{"compound": "Er2Se2S", "space_group": "Immm", "method": "r2SCAN+rVV10", "density [g/cm³]": 6.58, "energy relative to competing phases [meV per atom]": 28}
{"compound": "scheelite-type CaF4Zn", "method": "r2SCAN", "density [g/cm³]": 3.97, "energy relative to competing phases [meV per atom]": 13, "cohesion energy [eV/atom]": 4.56}
{"compound": "K2SrBr3Cl", "space_group": "P-4", "method": "r2SCAN", "density [g/cm³]": 3.31, "cohesion energy [eV/atom]": 3.50}
{"compound": "H2PrPt2", "space_group": "No. 191", "method": "r2SCAN", "density [g/cm³]": 12.74, "energy relative to competing phases [meV per atom]": 53, "density of states at the Fermi level [per eV per atom]": 0.46}
{"compound": "Ba3MgS3Te2", "space_group": "No. 193", "method": "r2SCAN+rVV10", "density [g/cm³]": 4.87, "energy relative to competing phases [meV per atom]": 28, "cohesion energy [eV/atom]": 4.44, "density of states at the Fermi level [per eV per atom]": 0.13}
{"compound": "PdTh2", "space_group": "No. 140", "method": "PBE", "density [g/cm³]": 11.81, "energy relative to competing phases [meV per atom]": -5, "cohesion energy [eV/atom]": 5.94, "density of states at the Fermi level [per eV per atom]": 1.13}
{"compound": "Ca6H12W", "space_group": "No. 148", "method": "r2SCAN+rVV10", "density [g/cm³]": 3.03, "energy relative to competing phases [meV per atom]": 154, "cohesion energy [eV/atom]": 3.12}
{"compound": "HfGeSe", "space_group": "P4/nmm", "method": "r2SCAN", "density [g/cm³]": 9.70, "energy relative to competing phases [meV per atom]": -28, "cohesion energy [eV/atom]": 5.30, "density of states at the Fermi level [per eV per atom]": 0.11, "experiment": "density = 9.8 g/cm³ (tetragonal, X-ray density from lattice parameters)"}